Calculated properties

- Mn₅FeCo₄ (space group #123): r2SCAN (remark: doubtful) bulk modulus 171 GPa
- RePtS₃Se (space group #156), at the lattice parameters of TaPtS₃Se: rVV10 bulk modulus 33 GPa
- Mg₃LuTi₂N₃O₃ (space group #12): r2SCAN bulk modulus 198 GPa
- ZrAgGa (space group #194): PET-OMat-S (machine-learned potential) bulk modulus 103 GPa